Relaxed structures from a DFT study of gaseous PMe2(NiPr2); name: (diisopropylamino)dimethylphosphine

They can include metastable forms and fragments. An ion may have rearranged or come apart. Learned potentials proposed many of the starting structures.

The neutral form of PMe2(NiPr2) (8 C, 20 H, 1 N and 1 P atoms, singlet), relaxed in ωB97X-D3(BJ):
30
pbc="F F F"
P -0.016 1.156 1.305
C 0.029 0.026 2.757
H -0.721 -0.779 2.71
H -0.152 0.615 3.67
H 1.031 -0.423 2.833
C -1.8 1.6 1.352
H -1.993 2.199 2.256
H -2.04 2.219 0.475
H -2.47 0.725 1.367
C 0.892 1.714 -1.747
C 1.125 0.376 -1.04
C 2.541 0.276 -0.468
N 0.1 0.111 -0.019
C -0.763 -1.057 -0.198
C -1.639 -0.944 -1.451
C 0.024 -2.372 -0.164
H -0.115 1.747 -2.19
H 1.632 1.872 -2.549
H 0.982 2.546 -1.031
H 1.018 -0.418 -1.796
H 2.702 -0.709 -0.003
H 3.298 0.418 -1.256
H 2.699 1.049 0.301
H -1.443 -1.069 0.667
H -2.232 -0.017 -1.423
H -1.031 -0.931 -2.369
H -2.331 -1.798 -1.523
H -0.657 -3.236 -0.226
H 0.602 -2.45 0.769
H 0.728 -2.444 -1.009

The cation of PMe2(NiPr2) (8 C, 20 H, 1 N and 1 P atoms, charge +1, doublet), relaxed in ωB97X-D3(BJ):
30
pbc="F F F"
P 1.618 -0.321 -0.237
C 2.581 1.155 -0.632
H 3.54 0.799 -1.037
H 2.793 1.758 0.26
H 2.07 1.764 -1.394
C 1.732 -1.401 -1.68
H 1.314 -0.899 -2.565
H 2.804 -1.594 -1.84
H 1.229 -2.36 -1.514
C -1.6 -1.162 -1.281
C -1.04 -0.917 0.12
C -0.641 -2.194 0.86
N 0.063 0.092 0.102
C -0.206 1.378 0.812
C -0.44 1.157 2.306
C -1.345 2.128 0.121
H -1.834 -0.214 -1.785
H -2.532 -1.74 -1.198
H -0.914 -1.738 -1.917
H -1.832 -0.438 0.709
H -1.519 -2.851 0.95
H -0.277 -1.967 1.872
H 0.137 -2.764 0.33
H 0.701 1.985 0.7
H -0.546 2.132 2.804
H -1.36 0.586 2.504
H 0.407 0.627 2.767
H -1.461 3.115 0.591
H -2.307 1.603 0.218
H -1.133 2.28 -0.947

The neutral form of PMe(NiPr2) (7 C, 17 H, 1 N and 1 P atoms, doublet), relaxed in ωB97X-D3(BJ):
26
pbc="F F F"
P 1.066 1.482 -1.028
C 1.561 0.594 -2.561
H 0.719 0.364 -3.234
H 2.237 1.276 -3.1
H 2.114 -0.335 -2.349
C 1.14 0.606 2.117
C -0.115 0.596 1.241
C -0.92 1.892 1.384
N 0.215 0.293 -0.166
C -0.373 -0.928 -0.73
C 0.133 -2.185 -0.017
C -1.903 -0.86 -0.774
H 0.876 0.762 3.175
H 1.682 -0.349 2.029
H 1.822 1.412 1.806
H -0.757 -0.226 1.591
H -0.322 2.765 1.079
H -1.228 2.038 2.431
H -1.822 1.862 0.754
H -0.025 -0.988 -1.768
H 1.233 -2.225 -0.038
H -0.19 -2.219 1.036
H -0.258 -3.089 -0.511
H -2.233 0.036 -1.323
H -2.313 -1.749 -1.281
H -2.341 -0.824 0.236

The cation of PMe(NiPr2) (7 C, 17 H, 1 N and 1 P atoms, charge +1, singlet), relaxed in ωB97X-D3(BJ):
26
pbc="F F F"
P 1.19 1.536 -0.522
C 1.637 1.252 -2.247
H 0.751 1.241 -2.903
H 2.288 2.086 -2.55
H 2.192 0.309 -2.373
C 0.888 0.209 2.315
C -0.272 0.328 1.33
C -1.153 1.549 1.575
N 0.242 0.32 -0.096
C -0.2 -0.832 -0.942
C 0.33 -2.145 -0.37
C -1.717 -0.805 -1.121
H 0.49 0.101 3.335
H 1.511 -0.67 2.096
H 1.523 1.109 2.299
H -0.891 -0.573 1.405
H -0.566 2.481 1.541
H -1.606 1.477 2.574
H -1.964 1.613 0.835
H 0.259 -0.68 -1.924
H 1.424 -2.121 -0.258
H -0.119 -2.391 0.603
H 0.077 -2.959 -1.064
H -2.055 0.156 -1.536
H -2.004 -1.6 -1.825
H -2.254 -0.991 -0.179

The anion of PMe(NiPr2) (7 C, 17 H, 1 N and 1 P atoms, charge -1, singlet), relaxed in ωB97X-D3(BJ):
26
pbc="F F F"
P 1.136 0.402 -1.34
C 0.008 1.444 -2.429
H -0.359 2.362 -1.934
H 0.606 1.757 -3.307
H -0.873 0.893 -2.808
C 1.443 0.503 1.978
C 0.105 0.722 1.248
C -0.146 2.221 1.06
N -0.003 0.017 -0.028
C -0.603 -1.313 0.037
C -1.471 -1.575 -1.199
C 0.412 -2.457 0.215
H 1.489 1.081 2.92
H 1.597 -0.56 2.221
H 2.261 0.827 1.315
H -0.7 0.33 1.903
H 0.608 2.62 0.362
H -0.078 2.765 2.02
H -1.143 2.391 0.622
H -1.275 -1.323 0.92
H -2.261 -0.811 -1.281
H -0.833 -1.509 -2.096
H -1.939 -2.575 -1.158
H 0.976 -2.348 1.155
H -0.087 -3.443 0.226
H 1.129 -2.423 -0.622
